Relaxed structures from a DFT study of interstitial Cu near the interface of amorphous HfO2 on amorphous In3GaZn2O8

They can include metastable forms and reference structures, such as a clean host or a free molecule. Learned potentials proposed many of the starting structures, and made any amorphous part.

A periodic cell (CuGa20Hf80In60O320Zn40, charge +2, net moment 1 μB), relaxed in HSE06:
521
Lattice="11 11 0 -11 11 0 0 0 26.6804" pbc="T T T"
In -9.316 9.316 0.218
O 4.649 5.746 0.331
In 1.686 9.258 0.285
O 4.323 16.735 0.296
Zn -3.935 13.973 0.406
O -6.022 10.983 0.548
O 5.043 11.041 0.543
Ga 0.882 4.09 0.697
O -7.585 8.273 0.69
O 3.452 8.265 0.666
Ga 0.816 15.097 0.763
In -1.392 1.848 0.907
O -0.437 5.412 0.898
O -0.469 16.44 0.95
In -1.238 12.745 1.003
O 0.36 7.825 1.137
Zn 5.092 12.909 1.112
O 0.306 18.869 1.135
Zn -6.255 12.774 1.206
O -3.99 5.306 1.42
Zn -4.123 7.391 1.407
O -3.543 9.666 1.398
O -3.807 15.752 1.36
O -2.165 7.333 1.542
O 7.521 9.715 1.466
O -2.224 18.297 1.593
Zn 6.958 7.81 1.678
In -1.389 9.355 1.785
In -1.328 20.443 1.751
O 2.034 5.115 1.876
O 0.688 10.242 1.911
O 0.619 13.583 1.904
O 0.718 21.242 1.909
O 0.605 2.709 1.955
In 3.705 6.536 2.031
In -6.259 9.502 1.97
In 4.73 9.562 1.955
In 1.923 11.951 1.961
O 1.92 16.069 1.986
In 3.64 17.502 2.064
In -2.104 5.282 2.306
Zn -3.814 11.343 2.303
Zn 7.226 11.433 2.319
In -9.268 12.003 2.293
Ga 0.758 6.457 2.362
O 3.576 13.167 2.442
O -4.53 13.262 2.375
In -2.08 16.258 2.387
Ga 0.698 17.479 2.379
O -1.789 11.368 2.494
O 9.266 11.459 2.468
O 6.437 13.293 2.531
Zn 5.952 15.145 2.482
O -7.517 13.151 2.603
O -1.855 3.232 2.744
O -5.655 7.631 2.725
Zn -5.054 15.114 2.676
O 5.347 7.68 2.777
O -1.784 14.176 2.804
O -7.929 10.408 3.014
O 3.081 10.426 2.966
O 2.145 7.38 3.201
O 2.102 18.356 3.224
Zn 2.987 3.896 3.292
Zn 3.022 14.831 3.283
O 4.598 16.053 3.444
O 4.595 5.088 3.472
O -5.254 10.687 3.543
O 5.756 10.7 3.522
O -0.469 5.922 3.623
In 1.498 9.237 3.705
O -0.524 17.026 3.675
In 1.491 20.206 3.723
O -0.759 9.062 3.877
Zn 4.23 11.876 3.866
Zn -3.195 13.397 3.95
O -0.767 20.127 3.868
In -0.037 3.479 3.995
Zn -6.808 11.772 3.963
Zn 7.779 13.471 3.98
In 0.013 14.318 4.04
O -3.081 5.629 4.23
O -3.173 16.613 4.204
O 0.675 1.302 4.278
O 0.645 12.255 4.311
In -1.078 11.082 4.533
In 9.922 11.148 4.518
In -5.275 6.6 4.656
In 5.716 6.623 4.714
In -1.785 7.358 4.667
In -1.793 18.414 4.665
O 1.821 4.054 4.768
O -3.749 8.1 4.824
O 7.25 8.123 4.799
O 1.845 14.987 4.767
O -3.015 11.663 4.932
O 7.984 11.691 4.929
In -4.395 9.923 5.339
In 6.607 9.957 5.317
O 3.45 12.313 5.515
O -1.227 3.66 5.643
O -7.55 12.336 5.578
O -3.973 14.092 5.624
O -1.227 14.676 5.635
O 3.795 6.926 5.684
O 1.806 9.293 5.747
O 7.044 14.105 5.685
O 3.795 17.921 5.665
O -9.194 9.283 5.76
Ga -2.94 15.652 5.834
Ga -2.936 4.666 5.861
In 2.583 16.266 6.23
In 2.584 5.276 6.261
O -4.692 5.539 6.337
O -6.296 9.722 6.321
O 4.716 9.711 6.311
In -9.491 12.112 6.28
In 1.508 12.078 6.265
O -4.696 16.518 6.357
O -1.126 7.896 6.541
Ga -7.679 8.472 6.532
Ga 3.317 8.488 6.53
O -0.384 11.002 6.53
O 10.636 11.042 6.508
O -1.148 18.934 6.546
Ga 4.239 11.404 6.926
In -3.398 12.431 6.94
Zn -5.508 14.588 6.892
Zn 5.49 14.599 6.884
Zn 0.282 9.143 6.993
Ga -6.76 11.399 6.986
In 7.6 12.433 6.961
Zn 0.276 20.164 6.985
O -3.582 10.365 7.202
O 7.415 10.364 7.193
O -5.443 12.58 7.415
O 5.546 12.576 7.401
O -2.203 16.304 7.427
O 3.829 4.275 7.513
O -2.198 5.296 7.453
O 0.993 5.507 7.503
O 3.827 15.28 7.499
O 0.993 16.503 7.478
In -0.444 3.96 7.674
In -0.446 14.958 7.66
O 0.835 2.243 7.928
Ga -1.867 7.027 7.946
O -8.301 11.26 7.94
O 2.713 11.258 7.91
O 0.83 13.228 7.913
Ga -1.866 18.029 7.938
O -1.932 2.304 8.065
O -1.941 13.303 8.052
Zn -4.659 6.059 8.167
Zn -4.634 17.035 8.191
O 2.796 8.103 8.253
O 2.799 19.1 8.257
In -0.722 11.567 8.571
In 10.279 11.574 8.571
O 7.525 7.545 8.732
O -3.477 7.551 8.732
O -4.671 15.073 8.808
O 6.324 15.088 8.799
O 0.457 9.754 8.867
O 0.442 20.761 8.858
Zn 1.458 6.714 9.002
Zn 1.457 17.708 8.979
In 7.012 9.644 9.08
In -3.976 9.658 9.091
O -0.606 7.014 9.29
O -0.604 18.011 9.282
Zn -5.568 12.331 9.449
Zn 5.41 12.319 9.424
Zn -8.887 12.921 9.379
Zn 2.11 12.924 9.364
In 2.592 9.771 9.54
In 4.298 4.46 9.566
In -8.425 9.764 9.551
O -5.981 10.396 9.56
O 5.005 10.386 9.567
In 4.295 15.462 9.552
In -2.994 3.366 9.75
O -1.975 10.037 9.739
O 9.012 10.041 9.728
O -3.702 12.256 9.729
O 7.279 12.27 9.712
O -0.977 4.229 9.792
O -5.742 6.414 9.829
O 5.268 6.403 9.848
In -2.983 14.351 9.751
O -0.977 15.227 9.78
O -7.025 13.449 9.89
O 3.968 13.451 9.883
O 2.646 16.653 10.246
O 2.654 5.658 10.262
Ga -0.513 8.793 10.268
Ga -0.524 19.795 10.26
O -0.589 1.191 10.521
O -0.584 12.194 10.518
O 1.306 8.031 10.719
O 2.305 11.439 10.744
O 1.304 19.044 10.707
Ga -1.208 5.899 10.782
O -8.699 11.437 10.756
Ga -1.209 16.896 10.775
In -4.006 7.048 10.982
In 6.999 7.045 11.005
In 3.783 7.173 11.149
O 6.623 9.057 11.145
In 3.769 18.172 11.135
O 1.643 2.96 11.19
O -2.999 5.264 11.159
O -4.365 9.064 11.156
In 8.5 11.584 11.239
O 1.642 13.955 11.19
O -2.997 16.259 11.163
O -1.847 7.657 11.33
In -2.484 11.578 11.258
O -1.846 18.656 11.322
O -7.435 9.14 11.525
O 3.557 9.138 11.541
Ga -5.845 10.123 11.532
Ga 5.15 10.118 11.535
In -0.398 3.024 11.576
In -0.395 14.024 11.578
O -2.494 2.703 11.765
Zn 0.745 11.378 11.845
O -2.484 13.701 11.77
Zn -10.261 11.378 11.853
In -7.441 12.91 11.929
In 3.552 12.91 11.924
O 4.044 4.066 12.105
In 2.03 4.777 12.113
O -0.208 9.685 12.094
O 4.04 15.062 12.1
In 2.026 15.78 12.104
O -0.216 20.684 12.089
O -0.126 5.23 12.167
O -5.579 11.874 12.214
O 5.415 11.872 12.213
O -0.133 16.223 12.162
O -5.597 6.747 12.541
O 5.407 6.75 12.567
In 1.32 8.327 12.794
In 1.31 19.317 12.786
Zn -2.954 4.209 12.901
Zn -2.945 15.207 12.905
O -2.942 10.698 13.031
O 8.033 10.687 13
In -1.886 8.793 13.087
In -1.891 19.795 13.081
O -0.166 1.528 13.159
O 2.605 6.603 13.183
O -0.167 12.513 13.162
O 2.597 17.595 13.158
Ga 4.99 5.084 13.267
Ga 4.966 16.096 13.264
O -8.37 12.016 13.577
O 2.631 12.003 13.583
O 5.198 9.85 13.674
O -5.801 9.851 13.664
O -4.602 15.073 13.793
O 6.393 15.112 13.798
O -0.302 7.494 13.862
O -0.31 18.486 13.857
O 1.243 3.946 13.962
Zn -5.133 8.046 13.975
Zn 5.87 8.049 14.028
O 1.24 14.943 13.952
O 7.728 7.738 14.099
O -3.273 7.752 14.112
Hf -4.626 11.394 14.218
Hf 6.363 11.405 14.194
Zn -7.625 10.367 14.335
O -1.8 4.605 14.409
Hf -0.023 5.585 14.367
Zn 3.384 10.365 14.362
O -1.804 15.604 14.418
Hf -0.03 16.581 14.374
Hf 1.204 2.038 14.688
O -8.765 8.767 14.651
O 2.224 8.773 14.685
Zn 9.805 11.744 14.69
Zn -1.206 11.755 14.708
Hf 1.199 13.047 14.678
O 4.342 5.299 15.007
O 4.321 16.305 15.003
O -5.773 12.912 15.097
O 5.224 12.936 15.081
Hf 3.165 6.982 15.324
Hf 3.139 18.005 15.348
O -10.49 10.97 15.384
O 0.517 10.985 15.415
O -2.905 11.42 15.411
O 8.09 11.439 15.357
Zn -2.711 6.728 15.579
Zn -2.704 17.724 15.572
O -0.551 2.446 15.669
O -6.094 7.97 15.679
O 4.883 8.006 15.715
O -0.549 13.459 15.662
O 1.495 5.947 15.823
Hf -5.152 14.873 15.766
Hf 5.833 14.915 15.762
O 1.489 16.922 15.818
O -0.99 5.951 16.249
O -5.132 10.741 16.177
O 5.875 10.77 16.194
O -8.525 13.393 16.235
O 2.483 13.365 16.229
O -7.876 10.718 16.294
O 3.165 10.686 16.345
O -0.99 16.95 16.263
Hf -1.744 3.87 16.42
O -4.033 5.449 16.399
O -3.498 13.785 16.392
O 7.498 13.81 16.358
Hf -1.746 14.876 16.441
O -4 16.415 16.381
Hf 1.371 9.74 16.656
Hf -9.636 9.754 16.678
Hf -6.642 12.197 16.841
Hf 4.357 12.237 16.816
O -3.331 7.931 17.088
O 7.626 7.938 17.068
Hf -5.163 8.919 17.204
O 2.524 7.816 17.304
Hf 5.827 8.972 17.28
Hf -3.181 11.905 17.337
Hf 7.808 11.917 17.275
O -6.303 14.39 17.348
O 4.671 14.418 17.345
O 2.509 18.829 17.275
O -0.183 19.287 17.335
O -0.178 8.278 17.384
O 0.149 4.122 17.59
Hf 0.615 6.381 17.638
O 9.497 10.689 17.648
O 0.147 15.113 17.602
Hf 0.662 17.418 17.643
O -1.473 10.669 17.681
Hf 2.017 3.305 17.919
Hf 2.018 14.303 17.91
O -2.339 4.66 18.211
O -2.357 15.632 18.243
O -1.773 2.07 18.269
O -5.049 12.252 18.312
O 5.965 12.302 18.287
O -1.732 13.054 18.268
Hf -3.92 17.009 18.342
Hf -1.933 19.808 18.3
Hf -3.896 6.016 18.368
O 5.295 7.324 18.398
O -5.667 7.37 18.437
Hf -1.929 8.807 18.368
O -6.483 9.882 18.526
O -3.747 10.027 18.534
O 7.254 10.062 18.514
O 1.381 10.608 18.5
O -9.716 10.686 18.476
O 2.187 5.194 18.708
O 4.591 9.79 18.747
O -7.635 12.884 18.672
O 3.391 12.878 18.677
O 2.199 16.171 18.705
O 0.878 2.127 19.119
O 0.915 13.106 19.089
Hf 3.509 8.051 19.18
Hf -0.444 11.532 19.237
Hf 10.438 11.552 19.276
Hf -0.928 3.677 19.429
Hf -7.378 8.144 19.373
Hf -5.753 13.978 19.422
Hf 5.219 13.991 19.415
Hf -0.925 14.655 19.43
O 6.075 15.748 19.382
O -4.978 15.788 19.373
O -0.305 5.864 19.523
O -2.623 7.175 19.51
O -0.299 16.878 19.505
O -2.649 18.185 19.469
O 1.467 7.718 19.757
O 1.522 18.713 19.751
O -0.885 20.406 19.913
O -0.948 9.485 20.03
Hf -5.094 10.692 20.035
Hf 2.627 11.59 20.078
Hf -8.518 11.655 20.059
Hf 6.247 11.007 20.151
O 6.793 13.247 20.504
O -4.15 13.407 20.467
Hf 1.539 5.774 20.644
O 3.654 6.604 20.611
Hf 1.55 16.781 20.623
O 3.649 17.558 20.634
O -1.149 2.005 20.722
O -2.286 4.484 20.73
O -8.291 9.708 20.747
O -6.482 12.033 20.706
O -1.095 12.879 20.709
O 2.963 9.597 20.762
O 4.558 12.055 20.758
O -2.22 15.49 20.774
O -5.928 9.03 20.908
O 0.522 4.007 21.034
O 7.997 10.881 21.044
O 0.779 11.123 20.998
O -10.381 11.181 21.008
O 0.529 14.974 21.01
O -6.69 14.688 21.136
O 4.328 14.708 21.128
Hf -1.685 17.37 21.109
Hf -1.668 6.321 21.152
Hf 0.782 9.046 21.225
Hf 0.683 20.066 21.2
O -3.677 10.631 21.41
O 5.843 9.626 21.665
O -8.694 12.914 21.685
O 2.339 12.937 21.651
O 0.147 6.966 21.91
Hf 7.479 14.431 21.939
Hf -3.551 14.504 21.927
O 0.111 17.981 21.88
Hf 0.385 13.144 22.048
Hf 0.34 2.143 22.075
O -2.944 7.59 22.084
O -2.968 18.644 22.055
Hf 4.406 5.51 22.174
Hf 4.42 16.52 22.205
O -4.574 16.25 22.348
O -4.559 5.172 22.385
O 2.309 5.634 22.544
Hf 7.975 9.602 22.529
O 2.272 16.658 22.522
Hf -7.106 9.139 22.586
Hf 4.03 9.257 22.608
Hf -2.75 9.493 22.635
Hf -6.858 13.134 22.621
Hf 4.127 13.207 22.644
O -0.921 20.394 22.748
O 2.012 8.575 22.845
O -0.733 9.394 22.797
O 1.948 19.564 22.846
O -2.097 5.377 23.08
O -6.761 11.028 23.106
O -2.107 16.44 23.101
O 4.724 7.396 23.218
O 4.028 11.167 23.185
O -4.806 13.316 23.185
O 6.176 13.35 23.227
O -2.126 13.648 23.198
O -2.169 2.648 23.285
O -6.199 7.366 23.262
O -6.891 15.058 23.635
O 4.042 15.09 23.605
O 0.561 0.658 23.706
O 0.636 11.693 23.724
Hf -3.698 17.618 23.726
O 0.407 3.225 23.811
Hf -3.71 6.556 23.788
Hf 1.421 6.877 23.827
O 0.388 14.253 23.805
Hf 1.319 17.862 23.812
O -3.681 8.622 24.244
O -2.354 10.892 24.244
O 8.502 10.913 24.199
O 7.187 8.629 24.275
Hf -1.262 4.211 24.54
Hf -3.443 12.665 24.524
O -7.805 12.815 24.496
Hf -1.334 15.197 24.536
O 3.198 12.975 24.633
Hf -0.583 21.223 24.594
Hf -0.443 10.243 24.665
Hf 7.497 12.736 24.686
O -7.224 9.203 24.828
O 3.821 9.279 24.811
O -0.022 5.921 24.891
O 5.746 5.907 24.893
O 6.086 11.228 24.93
O -0.135 16.926 24.916
O -5.227 5.799 24.987
O -4.831 11.187 24.978
O 2.784 17.3 25.03
O 2.869 6.31 25.139
O 0.629 8.512 25.246
Hf -6.873 11.127 25.241
O 0.537 19.503 25.227
Hf 1.178 1.833 25.271
Hf 4.094 11.221 25.282
Hf 1.141 12.958 25.258
O -3.063 14.49 25.374
O -2.915 3.505 25.54
O -2.557 6.238 25.476
Hf 4.51 7.492 25.498
Hf 3.925 4.324 25.581
Hf -6.533 7.369 25.556
Hf 3.838 15.288 25.573
O -2.687 17.226 25.573
Hf -3.706 9.82 26.024
Hf 7.264 9.908 26.029
O -0.214 0.533 26.161
O -0.36 3.11 26.212
O 2.208 3.527 26.22
O -1.676 9.149 26.185
O -0.154 11.583 26.181
O -0.447 14.159 26.219
O -1.757 20.127 26.175
Zn -4.246 4.683 26.298
Hf -0.951 7.108 26.329
O 5.292 14.144 26.339
O 2.125 14.553 26.288
O -8.643 11.298 26.405
O -5.838 13.988 26.442
Hf -1.001 18.127 26.355
O -4.958 8.278 26.512
O 2.372 11.302 26.526
Cu -4.377 16.652 26.51
O 6.022 8.337 26.629
O 7.919 11.96 26.617
O -3.055 12.177 26.654
